Calculated properties

- hexagonal gallium titanium nitride (GaTi3N2) [P6_3/mmc], (10-10) surface plane, slab: large: r2SCAN meta-GGA adsorption energy E_ads of H at the r2SCAN level -0.59 eV, OH adsorption energy (r2SCAN) -1.754 eV, r2SCAN adsorption energy of H relative to that of OH 1.16 eV
- (110)-oriented orthorhombic intermetallic Ni3Rh2 surface [Immm]: r2SCAN meta-GGA adsorption energy E_ads of H at the r2SCAN level -0.57 eV, adsorption energy E_ads of S at the r2SCAN level -1.992 eV, hydrogen adsorption energy minus sulfur adsorption energy with the r2SCAN meta-GGA functional 1.43 eV
- Mn6AgGeN2 [P4/mmm], (001) surface, slab: large: r2SCAN meta-GGA adsorption energy E_ads of H at the r2SCAN level -0.16 eV, adsorption energy E_ads of N at the r2SCAN level -0.69 eV, hydrogen adsorption energy minus nitrogen adsorption energy with the r2SCAN meta-GGA functional 0.53 eV
- monoclinic zirconium tantalum carbide (ZrTa5C6) [C2/m]: r2SCAN meta-GGA adsorption energy E_ads of H at the r2SCAN level 0.03 eV, adsorption energy E_ads of Cl at the r2SCAN level -1.70 eV, hydrogen adsorption energy minus chlorine adsorption energy with the r2SCAN meta-GGA functional 1.73 eV